DFT results

Compound; Case; Theory; Remark; Free surface segregation energy, bulk NiAl substitutional site → NiAl fracture surface (negative when surface-bound) [eV]
Mn substituting for Al at the coincidence interface of NiAl(110) with Ta-terminated WC-type TaN(0001); one solute atom per 1.51 nm², matched at 13:20 surface cells, rotated by 16.1°, TaN strained by 1.5% and -0.6%; r2SCAN; "not checked against measurements; an idealized interface, with no sites tried inside the TaN; the host has moments that may be an artifact; the conductor would break within itself first"; 0.01